Computed values

TM gives NiPt9Mg2 [P4/mmm, no. 123] a ΔHf of -0.38 eV atom⁻¹.
r2SCAN meta-GGA gives HfSiC2 [P3m1, no. 156] a ΔHf of -0.22 eV atom⁻¹.
r2SCAN meta-GGA predicts that CoPS [P21/c, no. 14] has a ΔHf of -0.63 eV atom⁻¹.
DFT (PBEsol) gives NiCoGeSi3 [R3m, no. 160] a ΔHf of -0.46 eV atom⁻¹.